DFT results

At the Boltzmann equation in r2SCAN+U level, Cs5NiO2(O2)2 in P-1, #2 (temperature: 300) shows a mean phonon Γ/ω at 300 K (r2SCAN+U BTE) of 8.15 %.

According to Boltzmann equation in r2SCAN+U, Pb2WO5 in C2/m (temperature: 300) has a mean phonon Γ/ω at 300 K (r2SCAN+U BTE) of 25.04 %.